(101) face of α-cristobalite (SiO2) bearing 4.9 single silanols (≡Si–OH) per square nanometre, reaction O-InMe2* + MeOH → O-InMe(OMe)* + CH4 (co-reactant's ligand exchange; following O-H* + InMe3 → O-InMe2* + CH4; the grafted In is bonded to one O and one OH of the surface), simulation cell of area 1.63 nm²; r²SCAN+rVV10; vacuum-referenced highest occupied level of the unreacted slab: -6.59 eV; slab ε_LUMO referenced to the vacuum level (before reaction): -1.40 eV; change in the slab's outward dipole per supercell on going from the initial surface to the saddle point: 0.22 e Å